formula; symmetry; theory; ΔH_f [eV per atom]
Lu2Ti2O5Se2; P3m1, trigonal; r2SCAN meta-GGA; -2.83